Task: estimate the r2SCAN+rVV10 result for Sr3IrO6(100) surface in P21/c (remark: perhaps lowered by a distortion).
Answer: E_surf 1.24 J/m2

Task: estimate the r2SCAN meta-GGA result for MgPd2In3 in Cmcm.
Answer: volume 20.8 Å³ per atom

Task: estimate the r2SCAN meta-GGA result for Sc2AgSi2(211) surface in P4/mbm.
Answer: E_surf 1.38 J/m2

Task: estimate the r2SCAN+rVV10 result for In3GaP4(331) surface in P-43m (remark: may be polar).
Answer: E_surf 1.07 J/m2

Task: estimate the r2SCAN meta-GGA result for a neutral sulfur vacancy in Sc7GeS5 in Cmcm (S-rich limit).
Answer: energy of formation 4.31 eV

Task: estimate the r2SCAN+U+rVV10 result for Ca2Mn3O8 in C2/m (remark: the magnetic order is undecided).
Answer: magnetization M 0.69 μB per atom

Q: What does r2SCANh give for Ba12Sr4HfTi15O48 in R3m?
A: The volume is 12.7 Å³ per atom.

Q: What does r2SCAN+rVV10 give for Co3Ga2Ge2 in R-3m?
A: The calculated bandgap is 0.00 eV.

Q: What does r2SCAN meta-GGA give for nickel in an interstitial position in Hf4AuC2N in R-3m?
A: The interstitial nickel binding energy is -0.75 eV, the partial atomic volume of a single added Ni atom is 8.2 Å³ and the change in total magnetic moment of the cell on adding one Ni atom is 0.00 μ_B.

Task: estimate the r2SCAN meta-GGA result for SrGe(PO4)2 in C2/m.
Answer: G 60 GPa and Young's modulus 147 GPa

Q: What does the study of adsorption in HSE06 (starting from r2SCAN's structures) give for the (010) surface plane of copper selenophosphate (Cu3PSe4) in Pmn21 (remark: at this coverage)?
A: The E_ads(H) from HSE06 is 0.79 eV.

Q: What does r2SCAN meta-GGA give for In24GeSi23O72 in P312?
A: The magnetization M is 0.00 μB per atom.

Task: estimate the HSE06 hybrid DFT result for Sr3MnTi2O9 in P4/mmm.
Answer: calculated bandgap 1.71 eV

Q: What does r2SCAN meta-GGA give for dilute-limit Pt incorporation in Co25Ni4 in I-43m?
A: The solution enthalpy ΔH_sol of platinum is -0.79 eV, the dissolution energy of platinum at saturation is -0.32 eV and the ΔV per Pt atom is 3.8 Å³.

Task: estimate the r2SCAN meta-GGA result for CaYPd6 in P4/mmm.
Answer: volume 17.2 Å³ per atom

Q: What does G₀W₀@r2SCAN, before the exciton give for P2Te2O9 in Cc?
A: The calculated G₀W₀ quasiparticle gap (excitonic effects neglected) is 6.04 eV.